Simulation summary

Calculations on a C atom (in C14H17Ru; bonded to 2 H and 2 C; one of 2 alike) of the adsorbed product of the step Ru(EtCp)2 → C14H17Ru* + H* (Ru(EtCp)2 dissociates at a C-H bond of an ethyl's CH3) on 0.25 ML O(fcc)/Ir(111)-(2×2) (coverage 0.98 per nm²) with RPBE ΔSCF on r2SCAN+rVV10 geometries (remark: its lab check passed, but had no case like this; the product may have lower forms) yield a C 1s core-level binding energy relative to EF (calibrated against one experimental peak) of 283.66 eV.